| crystal | space group | functional | remark | CBM effective mass [m_e] |
|---|---|---|---|---|
| Tl2In3Cl2Br3 | Cm | GGA-PBEsol | doubtful | 0.26 |
| AcAg2BSe2S2 | C2 | r²SCAN | - | 0.52 |
| CdGa4P4Se | R3m | LDA | - | 0.09 |
| ZnCdSn2P3As | P1 | GGA-PBEsol | - | 0.03 |
| SrPb2F6 | Immm | r2SCAN+rVV10 | - | 0.76 |
| LiCa2AgI6 | R3 | GGA-PBEsol | - | 0.37 |
| Li2AuBr | Fm-3m | HSEsol | - | 0.14 |
| half-Heusler NbIrGe | - | mBJ | - | 0.24 |
| BaSrLaNbO6 | Cm | HSE | doubtful | 0.93 |
| Pb2CdSSe2 | Imm2 | r2SCAN+SOC | doubtful | 0.24 |
| Ga2AlIn2N5 | R3m | r²SCAN | - | 0.13 |
| SrSn4Se2S3 | Immm | vdW-DF2 | doubtful | 0.23 |